Calculations on Hf₃Pd₂Si₄ (hafnium palladium silicide) in #12 with DFT-r2SCAN yield an electric field gradient (EFG) V_zz at palladium nuclei of -4.09 ×10²¹ V/m², a (V_xx − V_yy)/V_zz at the Pd site of 0.97, a size of the Pd NMR quadrupolar coupling C_Q of 65.3 MHz and a frequency of the uppermost Pd NQR line of 17.4 MHz. Calculations on ScCoNi2Ga4 in R-3m with DFT-r2SCAN yield a product of resistivity and electron mean free path along the least favourable axis of 35.6 ×10⁻¹⁶ Ω m² and a current spin polarization of 37 %. Calculations on the Fe-Ir compound FeIr₂ in #12 with DFT-r2SCAN yield a B_0 of 279 GPa. With DFT-r2SCAN, we obtain for AgTi₂Se₄ (silver titanium selenide) in #10 an elastic stiffness constant C11 of 115 GPa, an elastic stiffness constant C12 of 37.3 GPa, an elastic stiffness constant C13 of 31.1 GPa, an elastic stiffness constant C22 of 112 GPa, an elastic stiffness constant C23 of 35.3 GPa and an elastic stiffness constant C33 of 69.9 GPa. Calculations on MgPd₄Te (magnesium palladium telluride) in #38 with DFT-r2SCAN yield a DOS at the Fermi level of 0.38 per eV per atom. With DFT-r2SCAN, we obtain for MgRuSn in P4/nmm a shear modulus of 34.5 GPa, an E-modulus of 90.6 GPa, a negative ratio of transverse to axial strain of 0.31, a calculated density of 6.80 g/cc, an incompressibility K of 80.9 GPa and a universal elastic anisotropy index of 1.6. With r2SCAN shifted to the HSE06 gap, we obtain for MoEuO₄F in #14 a refractive index n at 11° from [100] (λ = 589 nm) of 1.89, a refractive index at 589 nm at 34° to the c axis of 1.93 and a refractive index along the b axis at 589 nm of 1.94. With r2SCAN+rVV10, we obtain for C₁₂H₄₂Cl₁₄N₆Pb in #2 a theoretical direct band gap with SOC of 3.92 eV. With GW (G0W0@r2SCAN), we obtain for RhAs₂ (rhodium arsenide) in #14 a Z(VBM) of 0.77 and a renormalisation factor Z at the conduction-band minimum of 0.76. With DFT-r2SCAN, we obtain for PdInIrO₆ (palladium indium iridium oxide) in #163 a distance between the nearest iridium and oxygen atoms of 1.95 Å, a distance between the nearest palladium and oxygen atoms of 2.00 Å and a distance between the nearest indium and oxygen atoms of 2.19 Å. Calculations on Mg3Ni2Si3 in Cmcm with DFT-r2SCAN yield a hyperbolic spectral bandwidth Δ(ħω) of 0.00 eV and an average interband ε₂ between 800 and 2500 nm of 39. Calculations on Zr2Ti3Ir in R-3m with DFT-r2SCAN yield a net spin moment of 0.00 Bohr magnetons per atom. Calculations on Mn₂Tl₃Br₂Cl₅ in #139 with r2SCAN+U+rVV10 yield a formation energy from the elements of -1.34 eV per atom. With r2SCAN+rVV10, we obtain for TaCs₂SeBr₅ in #107 an energy above the hull (EAH) of 0.0 meV/atom, a cohesive energy per atom of 3.76 eV per atom, a calculated density of 5.06 g/cc and a ΔH_f (incl. SOC) of -1.531 eV per atom. With r2SCAN+rVV10, we obtain for W₂NbSe₂S₄ in #160 an absolute local spin moment on Nb including SOC of 0.00 Bohr magnetons. Calculations on the Ni-Cu compound Ni₃Cu in #25 with DFT-r2SCAN yield a reflectivity at 450 nm of 62 %, a reflectivity at 550 nm of 67 %, a reflectivity at 633 nm of 70 % and a reflectivity at 650 nm of 70 %.